{"formula": "CGe₇", "sg": "Pm", "case": "germanium-site aluminum (site 3 of 7), on 1 of 28 sublattice sites", "xc": "r²SCAN", "lattice constant a [Å]": 6.320, "lattice constant b [Å]": 3.770, "lattice constant c [Å]": 6.636, "mean distance from the doped site to its nearest neighbour [Å]": 1.995, "change in volume per atom [%]": -0.213}
{"formula": "RhTi₂", "sg": "I4/mmm", "case": "titanium-site antimony, doped with 10% antimony", "xc": "r²SCAN", "lattice constant a [Å]": 3.048, "lattice constant c [Å]": 10.03, "mean distance from the doped site to its 14 nearest neighbours [Å]": 2.942, "change in volume per atom [%]": 1.906}
{"formula": "In4Ga2PAs5", "sg": "Pm", "xc": "r²SCAN", "lattice constant a [Å]": 7.271, "lattice constant b [Å]": 4.187, "lattice constant c [Å]": 10.27, "β of the conventional cell [°]": 90.19}
{"formula": "Co₈Hf₂NbSc", "sg": "R3m", "xc": "r²SCAN", "lattice constant a [Å]": 4.778, "lattice constant c [Å]": 23.44}
{"formula": "Mo₂S₆W", "sg": "Cm", "xc": "r2SCAN+D3(BJ)", "lattice constant a [Å]": 5.494, "lattice constant b [Å]": 9.516, "lattice constant c [Å]": 6.425, "density [g/cm³]": 5.860, "mean distance to the nearest neighbour [Å]": 2.399, "β of the conventional cell [°]": 106.6}
{"formula": "TaVMoRu", "sg": "P4mm", "xc": "r²SCAN", "lattice constant a [Å]": 3.109, "lattice constant c [Å]": 6.226}
{"formula": "Co₆Cu", "sg": "C2/m", "case": "cobalt-site ruthenium (next to 10 Co and 2 Cu), on 1 of 30 sublattice sites", "xc": "GGA-PBEsol", "lattice constant a [Å]": 8.194, "lattice constant b [Å]": 2.469, "lattice constant c [Å]": 7.402, "mean distance from the doped site to its 12 nearest neighbours [Å]": 2.501, "change in volume per atom [%]": 1.008}
{"formula": "In₂Rb₄S₅", "sg": "P1̄", "case": "indium-site mercury (site 2 of 2), on 1 of 8 sublattice sites", "xc": "r²SCAN", "lattice constant a [Å]": 7.700, "lattice constant b [Å]": 9.332, "lattice constant c [Å]": 10.95, "mean distance from the doped site to its 4 nearest neighbours [Å]": 2.556, "change in volume per atom [%]": 0.013}
{"formula": "D019 InTi₃", "case": "titanium-site sodium, doped with 16.7% sodium", "xc": "r²SCAN", "lattice constant a [Å]": 5.971, "lattice constant c [Å]": 4.847, "mean distance from the doped site to its 12 nearest neighbours [Å]": 3.002, "change in volume per atom [%]": 4.306}
{"formula": "BiO₈Sc₂W", "sg": "Cmmm", "case": "oxygen-site sulfur (next to 2 Sc and 1 W), on 1 of 16 sublattice sites", "xc": "r²SCAN", "lattice constant a [Å]": 7.057, "lattice constant b [Å]": 6.802, "lattice constant c [Å]": 6.611, "mean distance from the doped site to its 3 nearest neighbours [Å]": 2.486, "change in volume per atom [%]": 5.603}
{"formula": "As₃V₅", "sg": "C2/c", "case": "arsenic-site phosphorus (next to 2 As and 8 V), on 1 of 12 sublattice sites", "xc": "r²SCAN", "lattice constant a [Å]": 10.58, "lattice constant b [Å]": 9.403, "lattice constant c [Å]": 4.850, "mean distance from the doped site to its 10 nearest neighbours [Å]": 2.478, "change in volume per atom [%]": -1.110}
{"formula": "CaCrLa₂O₆", "sg": "R3̄", "case": "oxygen-site nitrogen, on 1 of 18 sublattice sites", "xc": "r²SCAN", "lattice constant a [Å]": 5.783, "lattice constant c [Å]": 13.59, "mean distance from the doped site to its nearest neighbour [Å]": 1.622, "change in volume per atom [%]": 1.252}
{"formula": "HfO₈W₂", "sg": "P3̄m1", "case": "tungsten-site molybdenum, on 1 of 6 sublattice sites", "xc": "r²SCAN", "lattice constant a [Å]": 5.860, "lattice constant c [Å]": 6.139, "mean distance from the doped site to its 4 nearest neighbours [Å]": 1.765, "change in volume per atom [%]": -0.008}
{"formula": "F₃GaH₃N", "sg": "C2", "xc": "r²SCAN", "lattice constant a [Å]": 5.443, "lattice constant b [Å]": 9.701, "lattice constant c [Å]": 5.444}
{"formula": "La2GeI2", "case": "sheet", "xc": "r²SCAN", "lattice constant a [Å]": 4.503, "height between the outermost atoms [Å]": 7.481}
{"formula": "MoO₅Pb₂", "sg": "I4mm", "xc": "r2SCAN+rVV10", "lattice constant a [Å]": 5.773, "lattice constant c [Å]": 8.576, "density [g/cm³]": 6.860, "mean distance to the nearest neighbour [Å]": 1.977, "mean distance from Pb to its 4 nearest neighbours [Å]": 2.381, "experimental value": "MoO5Pb2 (C2/m): density 7.1 g/cm³ (single crystal)"}
{"formula": "stannite-type Cu₂SiTe₄Zn", "case": "tellurium-site sulfur, on 1 of 16 sublattice sites", "xc": "r²SCAN", "lattice constant a [Å]": 5.940, "lattice constant c [Å]": 11.78, "mean distance from the doped site to its 4 nearest neighbours [Å]": 2.327, "change in volume per atom [%]": -2.271}
{"formula": "HgK₂SiTe₄", "sg": "I4̄2m", "case": "mercury-site bismuth, on 1 of 4 sublattice sites", "xc": "r²SCAN", "lattice constant a [Å]": 8.600, "lattice constant c [Å]": 7.367, "mean distance from the doped site to its 4 nearest neighbours [Å]": 3.043, "change in volume per atom [%]": 0.901}
{"formula": "β-Lu₂O₇Si₂", "case": "silicon-site selenium, on 1 of 6 sublattice sites", "xc": "HSE", "lattice constant a [Å]": 6.849, "lattice constant b [Å]": 8.859, "lattice constant c [Å]": 4.751, "mean distance from the doped site to its 4 nearest neighbours [Å]": 1.846, "change in volume per atom [%]": 0.799}
{"formula": "GaMgPt₂", "sg": "I4/mmm", "case": "magnesium-site lithium, on 1 of 8 sublattice sites", "xc": "r²SCAN", "lattice constant a [Å]": 4.055, "lattice constant c [Å]": 7.191, "mean distance from the doped site to its 12 nearest neighbours [Å]": 2.731, "change in volume per atom [%]": -1.008}
{"formula": "Al₂As₃In₂N", "sg": "Amm2", "xc": "r²SCAN", "lattice constant a [Å]": 4.013, "lattice constant b [Å]": 7.856, "lattice constant c [Å]": 11.05, "density [g/cm³]": 4.981, "mean distance to the nearest neighbour [Å]": 2.267, "mean distance from As to its 4 nearest neighbours [Å]": 2.524}
{"formula": "DyTl", "sg": "Pm3̄m", "xc": "GGA-PBEsol", "lattice constant a [Å]": 3.772, "experimental value": "a = 3.743 Å (CsCl type, X-ray diffraction)"}
{"formula": "rhombohedral BiFeO₃", "sg": "R3c", "case": "bismuth-site yttrium, on 1 of 8 sublattice sites", "xc": "r²SCAN", "lattice constant a [Å]": 5.554, "lattice constant c [Å]": 13.82, "mean distance from the doped site to its 6 nearest neighbours [Å]": 2.327, "change in volume per atom [%]": -1.163}
{"formula": "Ra2LuMoO6", "sg": "I4/mmm", "case": "Se substituting for O, 1 in 18", "xc": "r²SCAN", "lattice constant a [Å]": 5.977, "lattice constant c [Å]": 8.756, "mean distance from the doped site to its 2 nearest neighbours [Å]": 2.516, "change in volume per atom [%]": 5.340}